Simulation summary

When gaseous NbOF3 (name: trifluorooxoniobium) is calculated with binary-encounter-Bethe (BEB) theory on G0W0 levels//ωB97X-D3(BJ) (remark: not checked against measurements), the total electron-impact ionization cross section at 200 eV is 7.97 Å², the total electron-impact ionization cross section at 500 eV is 5.24 Å² and the total electron-impact ionization cross section at 1000 eV is 3.32 Å².
We ran binary-encounter-Bethe (BEB) theory on G0W0 levels//ωB97X-D3(BJ) on gaseous NiFCl (name: chlorofluoronickel) (remark: not checked against measurements) and found that its total electron-impact ionization cross section at 200 eV is 6.54 Å², its total electron-impact ionization cross section at 500 eV is 4.37 Å² and its total electron-impact ionization cross section at 1000 eV is 2.82 Å².
When gaseous [InF3]2 (name: indium trifluoride dimer) is calculated with binary-encounter-Bethe (BEB) theory on G0W0 levels//ωB97X-D3(BJ) (remark: not checked against measurements), the total electron-impact ionization cross section at 200 eV is 13.4 Å², the total electron-impact ionization cross section at 500 eV is 9.10 Å² and the total electron-impact ionization cross section at 1000 eV is 5.88 Å².
We ran binary-encounter-Bethe (BEB) theory on G0W0 levels//ωB97X-D3(BJ) on gaseous GaFCl2 (name: dichlorofluorogallium) (remark: not checked against measurements) and found that its total electron-impact ionization cross section at 200 eV is 8.15 Å², its total electron-impact ionization cross section at 500 eV is 5.15 Å² and its total electron-impact ionization cross section at 1000 eV is 3.26 Å².
We ran binary-encounter-Bethe (BEB) theory on G0W0 levels//ωB97X-D3(BJ) on gaseous GaF2Cl (name: chlorodifluorogallium) (remark: not checked against measurements) and found that its total electron-impact ionization cross section at 200 eV is 6.98 Å², its total electron-impact ionization cross section at 500 eV is 4.62 Å² and its total electron-impact ionization cross section at 1000 eV is 2.98 Å².
We ran binary-encounter-Bethe (BEB) theory on G0W0 levels//ωB97X-D3(BJ) on gaseous ReOF5 (name: pentafluorooxorhenium) (remark: not checked against measurements) and found that its total electron-impact ionization cross section at 200 eV is 10.3 Å², its total electron-impact ionization cross section at 500 eV is 6.88 Å² and its total electron-impact ionization cross section at 1000 eV is 4.40 Å².